Simulation summary

Formula  Space group  Case  Method  Remark  Result
Ca$_2$Rh$_3$Pt  R-3m, #166  Mg$_{\mathrm{Ca}}$, sublattice concentration 1/8  r2SCAN meta-GGA  -  a 5.279 angstrom; unit-cell parameter c 13.13 angstrom; average bond length at the dopant site (16 nearest neighbors) 3.110 angstrom; lattice volume change on a per-atom basis -1.129 %
Na$_3$InCl$_6$  R-3, #148  neutral Na$_{\mathrm{i}}$, 30-atom simulation cell  DFT (PBEsol)  -  theoretical maximum gap around the Fermi energy 2.639 eV; theoretical energy gap between occupied and unoccupied states 0.098 eV
MgY$_3$Cu$_8$  Cm, #8  neutral V$_{\mathrm{Cu}}$ (site 1 of 4), supercell size: 36 atoms, reference: pure elements  DFT (PBEsol)  -  energy of formation 1.33 eV
Sr$_2$CaO$_3$ (10-10)  P-3m1, #164  6.1 Å thick film  HLE16  -  theoretical direct gap E$_g$,dir 2.410 eV
Mg2Ni3O8  C2/m  N substituting for O (next to 1 Mg and 2 Ni), 1 in 16  DFT (PBEsol)  -  substitution energy 3.37 eV
LaIr  P6$_3$/mmc, #194  -  r2SCAN+SOC  -  V/N 25.1 Å³ per atom
Ba$_5$Al$_5$Si  P-6m2, #187  -  DFT (PBEsol)  doubtful  electronic DOS in a window of about ±0.4 eV centered on the Fermi energy 0.499 states/eV per atom
ErHCl  R-3m, #166  sheet, 2-layer  r2SCAN+D3(BJ)  -  energy of cleavage 0.25 J/m^2
Hf$_4$InN$_3$  P6$_3$/mmc, #194  neutral In$_{\mathrm{Hf}}$ (6-fold site), 48-atom simulation cell  r2SCAN meta-GGA  -  electronic DOS in a window of about ±0.4 eV centered on the Fermi energy 0.219 states/eV per atom
Mn$_2$IrAl  F-43m, #216  -  MACE-MPA-0 (machine-learned potential)  without LO-TO splitting  maximum zone-center phonon frequency (no LO-TO splitting) 299 cm-1
Sb$_2$CrS$_6$  C2/m, #12  sheet, 2-layer  r2SCAN meta-GGA  -  vacuum work function 5.56 eV
Ga2Al4P3As3  Cm  -  r2SCAN meta-GGA  -  theoretical maximum gap around the Fermi energy 1.660 eV; theoretical energy gap between occupied and unoccupied states 1.660 eV
TaNbMoMn (110)  F-43m, #216  6.6 Å thick film  r2SCAN meta-GGA  -  γ$_{surf}$ 2.52 J/m^2
zirconium monochloride  -  neutral V$_{\mathrm{Cl}}$ in a sheet, 36-atom simulation cell  HSE06 hybrid DFT  doubtful  vacuum work function 4.42 eV
NbS$_2$F$_2$  P-1, #2  sheet, 1-layer-thick film  r2SCAN+D3(BJ)  -  enthalpy of formation -2.04 eV/atom
HfRh$_2$Zn  Fm-3m, #225  Au$_{\mathrm{Rh}}$, sublattice concentration 1/16  HSE06 hybrid DFT  -  electronic DOS in a window of about ±0.4 eV centered on the Fermi energy 0.290 states/eV per atom